Calculated properties

[HSE06] C8H8O2 (space group P21/c, monoclinic), fluorine substituting for oxygen, at (0.11, 0.05, 0.87) on a 4e lattice site: trap level E_t − E_v (+/-) = 1.96 eV, trap depth E_c − E_t (+/-) = 1.73 eV